* underdense amorphous InGaZnO₄ of density 5.53 g/cm³, O atom (bonded to 3 Ga; to 3 Ga and 1 Zn without the defect; 3.30 Å from the defect) at an O vacancy holding two H (charge 0; as two H on metals; the missing O was bonded to 1 In, 1 Ga and 1 Zn; nearest metals Zn at 2.6 Å, In at 2.6 Å, Ga at 2.7 Å, Zn at 2.9 Å and Zn at 3.2 Å): r²SCAN (remark: not checked against measurements; a learned potential made the glass; with the core hole its sign may differ) initial-state ΔBE(O 1s) vs. the O mean in the defect-free film -0.20 eV, change in the atom's initial-state O 1s binding energy on introducing the defect -0.25 eV